Computed values

r2SCAN gives AuK2 in I4/mcm, no. 140 a real part of the dielectric function at 633 nm of 0.94 and an ε″(633 nm) of 2.1.